Simulation summary

With HSE06, we obtain for the (F$_{O}$ + F$_{O}$) complex in HfO$_2$ (hafnium oxide) (space group Pca2$_1$, No. 29) (charge -1, spin 1/2, on the O site with 3 Hf at a mean 2.10 Å and the O site with 4 Hf at a mean 2.18 Å, about C1 symmetry, nucleus: F with 3 Hf at 2.19 to 2.35 Å, 1 F at 2.24 Å and 3 O at 2.40 to 2.47 Å, part of the defect, 5.13 Å from the atom with the most spin) (remark: this charge is never the stable one; the electron may be partly the host's own; in a test radical the isotropic part was over 25% off the all-electron value) a ¹⁹F hyperfine A-tensor eigenvalue with the smallest absolute value of -0.12 MHz, a ¹⁹F principal hyperfine coupling constant (intermediate in magnitude) of 0.52 MHz, a principal fluorine-19 hyperfine coupling of greatest magnitude of -2.04 MHz and an A$_{FC}$^core(¹⁹F) of 0.06 MHz.